Calculated properties

We ran GGA-PBEsol on Al4CuGdGe2 [#166] (constrained to the GdAuAl4Ge2 lattice) and found that its average nearest-neighbor distance ⟨d_NN⟩ is 2.579 Å and its average Cu-site bond length (8 nearest neighbors) is 2.512 Å. We ran r2SCAN meta-GGA on Ge7Si [#115] (+2% [100] uniaxial strain, lateral dimensions fixed) and found that its average nearest-neighbor distance ⟨d_NN⟩ is 2.447 Å, its smallest first-neighbour distance of silicon is 2.422 Å and its first-shell Si bond distance (max.) is 2.441 Å. When GeMnSn [#107] (AFM ↑↓↑↓) is calculated with GGA-PBEsol, the average nearest-neighbor distance ⟨d_NN⟩ is 2.619 Å. When CaGe4Mg2SrZn2 [#21] (+2% [001] uniaxial strain, lateral dimensions fixed) is calculated with r2SCAN meta-GGA, the average nearest-neighbor distance ⟨d_NN⟩ is 2.748 Å, the smallest first-neighbour distance of calcium is 3.333 Å and the first-shell Ca bond distance (max.) is 3.538 Å. When TiSeS4 [P2/m] (on the lattice of ZrSeS4) is calculated with HSE06+D3, the average nearest-neighbor distance ⟨d_NN⟩ is 2.456 Å and the average Ti-site bond length (6 nearest neighbors) is 2.454 Å. When AlC4Ta3 [#12] (constrained to the ZrTa3C4 lattice) is calculated with r2SCAN meta-GGA, the average nearest-neighbor distance ⟨d_NN⟩ is 2.227 Å and the average Al-site bond length (6 nearest neighbors) is 2.241 Å. When TiMoS2Te2 [P3m1] (on the lattice of ZrMoS2Te2) is calculated with r2SCAN+D3(BJ), the average nearest-neighbor distance ⟨d_NN⟩ is 2.557 Å and the average Ti-site bond length (3 nearest neighbors) is 2.416 Å. When C10H6S2 [#2] (constrained to the C10H6Se2 lattice) is calculated with HSE06+D3, the average nearest-neighbor distance ⟨d_NN⟩ is 1.221 Å and the average S-site bond length (2 nearest neighbors) is 1.724 Å. We ran r2SCAN meta-GGA on AsGa3InSb3 [#156] (constrained to the InGa3PSb3 lattice) and found that its average nearest-neighbor distance ⟨d_NN⟩ is 2.592 Å and its average As-site bond length (4 nearest neighbors) is 2.545 Å. When W3Pb [Pm-3n] (on the lattice of W3Ge) is calculated with r2SCAN meta-GGA, the average nearest-neighbor distance ⟨d_NN⟩ is 2.558 Å and the average Pb-site bond length (12 nearest neighbors) is 2.778 Å. When TiNbGe2Si2 [C2] (-2.4% uniaxial strain along [010], other dimensions held) is calculated with r2SCAN meta-GGA, the average nearest-neighbor distance ⟨d_NN⟩ is 2.579 Å, the smallest first-neighbour distance of titanium is 2.601 Å and the first-shell Ti bond distance (max.) is 3.270 Å. When As2BiTe3 [#164] (applied [1-100]–[0001] shear of +3.6%) is calculated with r2SCAN+D3(BJ), the average nearest-neighbor distance ⟨d_NN⟩ is 2.893 Å, the smallest first-neighbour distance of tellurium is 2.832 Å and the first-shell Te bond distance (max.) is 3.237 Å. When SSe5Si5 [#8] (constrained to the Ge5Se5S lattice) is calculated with GGA-PBEsol, the average nearest-neighbor distance ⟨d_NN⟩ is 2.457 Å and the average Si-site bond length (6 nearest neighbors) is 2.691 Å. When Hf2Ir3MoTi2 [#119] (biaxially strained by +1% in the (001) plane, cell otherwise fixed) is calculated with r2SCAN meta-GGA, the average nearest-neighbor distance ⟨d_NN⟩ is 2.773 Å, the smallest first-neighbour distance of titanium is 2.772 Å and the first-shell Ti bond distance (max.) is 3.240 Å. When La2O5Se2Ti2 [#139] (constrained to the La2Hf2O5Se2 lattice) is calculated with r2SCAN meta-GGA, the average nearest-neighbor distance ⟨d_NN⟩ is 2.249 Å and the average Ti-site bond length (5 nearest neighbors) is 2.008 Å. When CCr2Sc2Si2 [#12] (+3% [001] uniaxial strain, lateral dimensions fixed) is calculated with r2SCAN meta-GGA, the average nearest-neighbor distance ⟨d_NN⟩ is 2.170 Å, the smallest first-neighbour distance of chromium is 1.883 Å and the first-shell Cr bond distance (max.) is 1.883 Å. We ran r2SCAN meta-GGA on Al2Ga3N2Sb3 [#8] (constrained to the Ga3Al2N2As3 lattice) and found that its average nearest-neighbor distance ⟨d_NN⟩ is 2.076 Å and its average Sb-site bond length (4 nearest neighbors) is 2.512 Å. When BiFrKNa [#164] (constrained to the FrKNaSb lattice) is calculated with HSE06 hybrid DFT, the average nearest-neighbor distance ⟨d_NN⟩ is 3.543 Å and the average Bi-site bond length (10 nearest neighbors) is 3.665 Å. When Al2CrMnPt4 [#123] (constrained to the CrMnRh4Al2 lattice) is calculated with GGA-PBEsol, the average nearest-neighbor distance ⟨d_NN⟩ is 2.582 Å and the average Pt-site bond length (8 nearest neighbors) is 2.583 Å. We ran r2SCAN meta-GGA on Cu2La3Zn4 [#12] (applied [100]–[010] shear of +1.2%) and found that its average nearest-neighbor distance ⟨d_NN⟩ is 2.780 Å, its smallest first-neighbour distance of lanthanum is 3.130 Å and its first-shell La bond distance (max.) is 3.720 Å. We ran HSE06+D3 on HS2V [#160] (+3% [1-100] uniaxial strain, lateral dimensions fixed) and found that its average nearest-neighbor distance ⟨d_NN⟩ is 2.080 Å, its smallest first-neighbour distance of vanadium is 1.796 Å and its first-shell V bond distance (max.) is 1.840 Å. We ran r2SCAN meta-GGA on Au2Ni3Ti [#65] (constrained to the TiPd3Au2 lattice) and found that its average nearest-neighbor distance ⟨d_NN⟩ is 2.669 Å and its average Ni-site bond length (12 nearest neighbors) is 2.818 Å. We ran GGA-PBEsol on tetragonal WO3 [P4/ncc] (+3.6% uniaxial strain along [100], other dimensions held) and found that its average nearest-neighbor distance ⟨d_NN⟩ is 1.856 Å, its smallest first-neighbour distance of tungsten is 1.781 Å and its first-shell W bond distance (max.) is 2.132 Å. When BaBiCdF [#129] (constrained to the BaMgBiF lattice) is calculated with HSE06 hybrid DFT, the average nearest-neighbor distance ⟨d_NN⟩ is 2.848 Å and the average Cd-site bond length (8 nearest neighbors) is 3.143 Å. We ran r2SCAN meta-GGA on C6Ge3Ta2Ti [#156] (constrained to the Ta2TiSi3C6 lattice) and found that its average nearest-neighbor distance ⟨d_NN⟩ is 1.965 Å and its average Ge-site bond length (4 nearest neighbors) is 1.954 Å. We ran GGA-PBEsol on Co2Ni3Pd3 [#10] (+2% [010] uniaxial strain, lateral dimensions fixed) and found that its average nearest-neighbor distance ⟨d_NN⟩ is 2.522 Å, its smallest first-neighbour distance of nickel is 2.488 Å and its first-shell Ni bond distance (max.) is 2.741 Å. When MnRu2Ga [R-3m] (+1.5% biaxial strain in the (10-10) plane, other dimensions held) is calculated with r2SCAN meta-GGA, the average nearest-neighbor distance ⟨d_NN⟩ is 2.586 Å, the smallest first-neighbour distance of gallium is 2.586 Å and the first-shell Ga bond distance (max.) is 2.614 Å. We ran r2SCAN meta-GGA on Ag2O3Si [#19] (+1.6% [010] uniaxial strain, lateral dimensions fixed) and found that its average nearest-neighbor distance ⟨d_NN⟩ is 1.827 Å, its smallest first-neighbour distance of silver is 2.152 Å and its first-shell Ag bond distance (max.) is 2.929 Å. When IO6SrTl [#149] is calculated with HSE06 hybrid DFT (remark: doubtful: two programs disagree under PBEsol), the average nearest-neighbor distance ⟨d_NN⟩ is 1.991 Å. When Cd2Zn2STe3 [R3m] (on the lattice of Hg2Zn2STe3) is calculated with r2SCAN meta-GGA, the average nearest-neighbor distance ⟨d_NN⟩ is 2.622 Å and the average Cd-site bond length (4 nearest neighbors) is 2.750 Å. We ran r2SCAN meta-GGA on Hg5Se4Te [#160] (constrained to the Cd5Se4Te lattice) and found that its average nearest-neighbor distance ⟨d_NN⟩ is 2.673 Å and its average Hg-site bond length (4 nearest neighbors) is 2.696 Å. We ran r2SCAN meta-GGA on Co2IrNb [#225] (constrained to the NbCo2Al lattice) and found that its average nearest-neighbor distance ⟨d_NN⟩ is 2.568 Å and its average Ir-site bond length (8 nearest neighbors) is 2.568 Å.